Simulation summary

With DD-PBE0 on HSE06 geometries, we obtain for platinum in an interstitial position in zinc-blende gallium(III) arsenide [F-43m, No. 216] (charge +1, spin 1/2, about C1 symmetry, nucleus: As with 4 Ga at 2.45 to 2.46 Å, 3.77 Å from the atom with the most spin) (remark: rough, as it's sensitive to the k-mesh) a ⁷⁵As nuclear quadrupole coupling constant of 8.19 MHz.